Simulation summary

Rh-Al compound RhAl (Pm-3m), Pd diffusion via vacancies, on Al's site, paired with a vacancy of Al; PBEsol on r2SCAN geometries (remark: not checked against measurements; an upper bound; activation energies built on it missed their lab check); migration barrier (in all three dimensions): 2.98 eV; top of the highest hop in which the guest moves (above the lowest guest-vacancy pair): 1.68 eV
hydroxylated m-ZrO2(-111) slab with 4.5 bridge-bonded OH per nm² of surface, C atom (bonded to 2 H and 2 C) of intact adsorbed EtCOOH, coverage 0.75 per nm²; HSE06 ΔSCF on r2SCAN+rVV10 geometries (remark: its lab check passed, but had no case like this; at best metastable, as a reacted form is lower; a bond of the surface opens); core-level C 1s binding energy (from the vacuum level of the adsorbate-free surface, calibrated to one measured line): 290.29 eV
V_N near the Si3N4/GaN(1-100) interface, 3.5 Å into the amorphous Si3N4 from interface 2, at a site bonded to 3 Si; HSE06 (remark: one site in one model; one charge is only metastable; this method missed its lab check); transition level above valence band of GaN (+1/0): 3.57 eV; transition level below conduction band of GaN (+1/0): -0.36 eV; transition level above valence band of amorphous Si3N4 (+1/0): 2.62 eV; transition level below conduction band of amorphous Si3N4 (+1/0): 1.82 eV
inverse spinel Zn2SnO4 (P4122), Ti-on-Zn substitution, on the 4a site with 6 O neighbours at a mean 2.13 Å; DD-RSH-CAM (remark: a lower state may be missing; a further charge may be stable; this method missed its lab check); lowest stable charge: 0.00 e